Simulation summary

Q: What does DFT (r2SCAN) give for La5FeAu2 intermetallic [No. 55]?
A: The average Bader charge of La is 1.04 e, the average Bader charge of Fe is -1.64 e and the average Bader charge of Au is -1.77 e.

Q: What does r²SCAN+U give for CaYNiO4 [I4mm]?
A: The reflectance at 450 nm is 14 %, the reflectance at 550 nm is 9 %, the reflectance at 633 nm is 14 % and the reflectance at 650 nm is 18 %.

Q: What does DFT (r2SCAN) give for Pt8Al2Ge [C2/m]?
A: The interband part of Im ε(ω) at a photon energy of 3 eV is 13 and the interband part of Im ε(ω) at a photon energy of 5 eV is 7.3.

Task: estimate the DFT (r2SCAN) result for Ca4MgRh intermetallic [No. 15].
Answer: average Bader charge of Ca 1.12 e, average Bader charge of Mg -2.09 e and average Bader charge of Rh -2.38 e

Task: estimate the DFT (r2SCAN) result for Cs4PbMg3F12 (cesium lead magnesium fluoride) [No. 166].
Answer: Cs 5p orbital occupancy per atom 5.9, Cs 5p-band center vs. VBM (occupied states) -5.67 eV, Pb 6s orbital occupancy per atom 1.9, Pb 6s-band center vs. VBM (occupied states) -4.15 eV, Pb 6p orbital occupancy per atom 0.7 and Pb 6p-band center vs. VBM (occupied states) -3.48 eV

Task: estimate the DFT (r2SCAN) result for BaSrMgSn intermetallic [No. 216].
Answer: average Bader charge of Ba 1.04 e, average Bader charge of Sr 1.27 e, average Bader charge of Mg -0.36 e and average Bader charge of Sn -1.95 e

Q: What does DFT (r2SCAN) give for PtAg3 intermetallic [No. 187]?
A: The mean Bader atomic volume of platinum is 17.8 Å^3 and the mean Bader atomic volume of silver is 16.1 Å^3.

Q: What does hybrid DFT (HSE06) give for PaHSeCl [No. 160]?
A: The calculated min. direct gap is 2.00 eV.

Task: estimate the DFT (r2SCAN) result for La2CuIn intermetallic [No. 123].
Answer: V/N 27.5 Å³/atom

Q: What does r²SCAN+U give for PaPu6O12 (protactinium plutonium oxide) [No. 148]?
A: The V/N is 15.5 Å³/atom.

Q: What does DFT (r2SCAN) give for Cr2FeAl intermetallic [No. 216]?
A: The V/N is 12.6 Å³/atom.

Q: What does DFT (r2SCAN) give for La2IrZn2 intermetallic [No. 12]?
A: The elastic stiffness constant C44 is 29.3 GPa, the elastic stiffness constant C55 is 24.8 GPa, the elastic stiffness constant C66 is 15.7 GPa, the elastic stiffness constant C15 is -0.7 GPa, the elastic stiffness constant C25 is 5.9 GPa and the elastic stiffness constant C35 is 3.6 GPa.

Task: estimate the hybrid DFT (HSE06) result for As2Cl4F6 [No. 85].
Answer: calculated min. direct gap 4.91 eV and calculated band gap with SOC 4.85 eV

Task: estimate the DFT (r2SCAN) result for MgNi4Si6 (magnesium nickel silicide) [No. 121].
Answer: elastic stiffness constant C11 168 GPa, elastic stiffness constant C12 165 GPa, elastic stiffness constant C13 87.7 GPa, elastic stiffness constant C33 271 GPa, elastic stiffness constant C44 45.2 GPa and elastic stiffness constant C66 9.6 GPa

Q: What does r²SCAN+rVV10 give for NpNaH2Cl8 [No. 2]?
A: The m_h* (∥ b) is 4.8 mₑ and the m_h* (⊥ ab plane) is 38 mₑ.

Task: estimate the r²SCAN shifted to the HSE06 gap + spin-orbit coupling result for Li2TeBr6 [No. 162].
Answer: n(E ⊥ c) at 589 nm 2.68 and refractive index along the c axis at 589 nm 2.59